Calculated properties

Compound; System; Method; Remark; Result
methylated amorphous SiO2 with 2.8 Si-CH3/nm² and 1.4 OH/nm² (model of SiOCH); "reaction C10H23Si* + H2 → C10H24Si + H* at a full inhibitor layer of (dimethylamino)dimethyl(octyl)silane (bound by SiMe2(nOct)(NMe2) + H* → SiC10H23* + C2H7N; 0.7 per nm²), at a gas pressure of 10 Pa, in a 1.45 nm² simulation cell"; transition-state theory on rev-vdW-DF2//r2SCAN+rVV10; "r2SCAN+rVV10 missed its lab check on layers' densities and losses; one patch of a glass that a learned potential made; the slab may have a lower form"; "Ea,des of the gaseous product at 250 °C (Arrhenius) 0.72 eV; decadic logarithm of the rate constant for release of the gaseous product from the surface in s⁻¹ at 250 °C 11.5"
non-crystalline HfO2 with 6.7 surface OH groups per square nanometer; "tetrakis(dimethylamido)hafnium adsorbed on a full inhibitor layer of octylphosphonic acid (bound by OctPO3H2 + OH* → PC8H17O3* + H* + H2O; 5.0 per nm²), less one molecule per cell,, in-plane cell area 1.19 nm²"; transition-state theory on HSE06-D3(BJ)//r2SCAN+rVV10; "not checked against measurements; one patch of a glass that a learned potential made; the reference layer relaxed to a lower form; with estimated vibrations"; "log10 of the rate coefficient for molecular desorption in s⁻¹ at 150 °C 11.4; log10 of the rate coefficient for molecular desorption in s⁻¹ at 250 °C 12.9"
pristine TiN(100); "Mo(CO)6 adsorbed on a full inhibitor layer of benzenethiol (bound by PhSH → C6H5S* + ½ H2; 2.8 per nm²), in-plane cell area 1.78 nm²"; optB88-vdW//r2SCAN+rVV10; "not checked against measurements; its electronic state is in doubt"; ΔE_ads for the molecularly adsorbed state (negative = stable) -0.64 eV
pristine Cu(111); "reaction C12H28NSi* + H2 → SiMe2(nOct)(NMe2) + H* at a full inhibitor layer of (dimethylamino)dimethyl(octyl)silane (bound by SiMe2(nOct)(NMe2) → SiC12H28N* + ½ H2; 1.3 per nm²), in-plane cell area 1.48 nm²"; r2SCAN+rVV10; "this method missed its lab check on layers' densities and losses; crowded by its periodic images"; "ETS relative to the separated reactants 0.42 eV; highest energy barrier from a minimum lying on the path itself 1.02 eV"
bare W(110); reaction WF6 → WF5* + F*, 1.13 nm² cell; RPBE//r2SCAN+rVV10; not checked against measurements; reaction energy to the adsorbed products, relative to the separated reactants -1.48 eV
bare Ru(0001); "reaction [C2H5O]* + Ru(EtCp)(dmpd) → dmpd* + [C2H5O]Ru(EtCp) (Ru(EtCp)(dmpd) = (2,4-dimethylpentadienyl)(ethylcyclopentadienyl)ruthenium) at a full inhibitor layer of ethanol (bound by EtOH → C2H5O* + ½ H2; 5.7 per nm²), 1.57 nm² cell"; rev-vdW-DF2//r2SCAN+rVV10; "not checked against measurements; a higher saddle may lie on the way; an inhibitor lifts off the surface, over an unknown barrier; from a constrained structure, not a true saddle"; "ETS relative to the separated reactants 2.49 eV; activation barrier from the adsorbed state 3.01 eV"